DFT results

formula; symmetry; case; functional; remark; E_f [eV/atom]; expt.
PdPtSe4; P21/c; 1 + 1 superlattice; WC; doubtful: it includes the strain energy of another functional's geometry; -0.3; -
MnFePtNi3; Pmmm; 1 + 1 superlattice; OFR2; doubtful: it includes the strain energy of another functional's geometry; 0.0; -
FeRuN4; P21212; 2 + 2 superlattice; PBEsol; -; 0.1; -
ZrNb2Cd; P42/mmc; -; PBEsol; -; 0.1; -
orthorhombic lead copper oxide (PbCu2O3); Pmmn, orthorhombic; -; r2SCAN; -; -0.8; -
KNaNbCl2Br4; C2/m; 2 + 2 superlattice; r2SCAN; -; -1.6; -
trigonal tantalum platinum selenide (TaPtSe4); P-3m1, trigonal; superlattice with a 2 + 2 repeat; HSE06+D3(BJ); doubtful: it includes the strain energy of another functional's geometry; -0.6; -
orthorhombic W-Ir-Pt compound W2IrPt5; Amm2, orthorhombic; -; r2SCAN; -; -0.2; -
orthorhombic tantalum disilicide; Pnma, orthorhombic; -; HSE06; doubtful: it includes the strain energy of another functional's geometry; -0.4; TaSi2 (P6222): formation enthalpy -119.3 kJ/mol (298 K)
Cr6SnGe; P-6m2; 1 + 1 superlattice; SCAN; doubtful: it includes the strain energy of another functional's geometry; 0.2; -
HfFeIrAl; F-43m; -; PBEsol; -; -0.8; -
tetragonal Y-Co-Bi compound YCoBi2; P4/nmm, tetragonal; -; PBEsol; -; -0.4; -
orthorhombic tin molybdenum tungsten oxide (Sn2MoWO8); Imm2, orthorhombic; superlattice with a 1 + 1 repeat; revTPSS; doubtful: it includes the strain energy of another functional's geometry; -1.7; -
β-dichromium nitride; P-31m, trigonal; -; LDA; -; -0.7; formation enthalpy -30 kcal/mol (298.15 K)
rhombohedral Ca2SiGeO6; R-3m, rhombohedral; superlattice with a 2 + 2 repeat; SCAN; -; -2.8; -
monoclinic ordered Hg0.5Zn0.5S; Cm, monoclinic; -; HSE06; -; -0.6; -
AuCu3; I4/mmm; -; r2SCAN; -; 0.0; AuCu3 (phase not stated): formation enthalpy -6.84 kcal/mol, or -0.0742 eV/atom (298.15 K)
tetragonal CaRhSiN; P4/nmm, tetragonal; -; LDA; -; -1.2; -
trigonal ordered Ta0.5Nb0.5S2; P-3m1, trigonal; superlattice with a 4 + 4 repeat; LDA; doubtful: it includes the strain energy of another functional's geometry; -1.2; -
Ti2In; Cmcm; -; LAK; doubtful: it includes the strain energy of another functional's geometry; -0.1; -
tetragonal Ta-Pd compound Ta2Pd; P4/nmm, tetragonal; -; PET-OMat-S (machine-learned potential); -; -0.3; -
tetragonal Zr-Rh-Fe-Ni compound Zr8Rh2FeNi; P422, tetragonal; superlattice with a 1 + 1 repeat; PBEsol; -; -0.4; -
triclinic ordered PbSi2.5Ge2.5; P-1, triclinic; superlattice with a 2 + 2 repeat; PET-OMat-S (machine-learned potential); -; 0.2; -
tetragonal cobalt copper fluoride (CoCuF4); P-421m, tetragonal; superlattice with a 2 + 2 repeat; r2SCAN; -; -2.0; -